C9H6Cu3O9 (space group P2_1/m) was studied in r2SCAN+rVV10, where its calculated direct band gap equals 1.68 eV.

KFeP2S7 (space group C2) was studied in DFT (r2SCAN), where its calculated direct band gap equals 0.92 eV.